DD-PBE0 predicts that nitrogen incorporated in place of oxygen in an amorphous InGaZnO4 network quenched at 270 kelvin per picosecond (Fermi level at the conduction band minimum, against ½N2 and ½O2) (remark: a learned potential made the glass; not checked against measurements, and a related check on crystals missed) has a standard deviation over sites of the formation energy (charge +1) of 0.48 eV and a standard deviation over sites of the formation energy (charge -1) of 0.34 eV.